| compound | space group | system | observed | theory | remark | result |
|---|---|---|---|---|---|---|
| HfTa₂O₇ | C2/c | - | - | r2SCAN+rVV10 | - | computed least direct gap 3.95 eV |
| BiHfTaO₆ | Pna2₁ | - | - | DFT-HSE06 | - | computed band gap 4.88 eV |
| SnIrTeSe6 | R-3 | - | - | r2SCAN+rVV10 | - | formation energy -0.29 eV/atom |
| Bi₃Mn₃O₁₁ | Pn3̄ | transition: Curie | - | r2SCAN+U fit to orders, Monte Carlo | - | Curie temperature by the fit to orders 406 K |
| CaHfO | Pmmn | - | - | DFT-r2SCAN | - | density 7.78 g/cm³; energy above competing phases 45 meV/atom; cohesive energy 5.86 eV/atom; states at Fermi level 0.24 per eV per atom |
| Na₃RuO₄ | P2/c | - | - | DFT-r2SCAN | - | net magnetic moment 0.00 μB/atom |
| TaO₂F (tantalum dioxyfluoride) | P3₁21 | - | - | the RPA on formation and cohesion (on r2SCAN's orbitals) | - | formation energy by the RPA -3.14 eV per atom; cohesive energy by the RPA 6.56 eV per atom |
| W3RhP2 | Pmmn | - | - | r2SCAN+rVV10 | - | volume 14.6 Å³/atom |
| TlGaSe₂ (thallium gallium diselenide) | I4/mcm | - | TlGaSe2 (monoclinic, C2/c): band gap 1.95 eV (indirect) | DD-r2SCANH with spin-orbit coupling | - | computed band gap 1.03 eV |
| BiScSe₃ | Fddd | - | - | r2SCAN+rVV10 | - | volume 27.1 Å³/atom |
| Nb₃TcO₁₀ | C2/m | - | - | DFT-r2SCAN | - | volume 14.0 Å³/atom |
| MgNiFe₂O₆ | P3̄m1 | - | - | r2SCAN+U | the magnetic order is undecided | largest atomic moment 3.18 μB; magnetisation 0.00 T |
| V3Cr2GaSn2 | I4/m | (101) surface | - | DFT-r2SCAN | - | work function 4.05 eV |
| VMo2S6 | Cmcm | - | - | r2SCAN+rVV10 | - | density 4.55 g/cm³; cohesive energy 4.92 eV/atom; states at Fermi level 0.389 per eV per atom |
| Ca₃SiO₅ (tricalcium silicate) | P6₃mc | (101̄1) slab | - | DFT-r2SCAN | may be polar | surface energy 1.22 J/m2 |
| CrNbO5 | P-1 | - | - | r2SCAN+U+rVV10 | the magnetic order is undecided | net magnetic moment 0.14 μB/atom |